Simulation summary

crystal  symmetry  theory  incompressibility [GPa]
In3AsSb2  Imm2  PET-MAD-S 1.6 (machine-learned potential)  47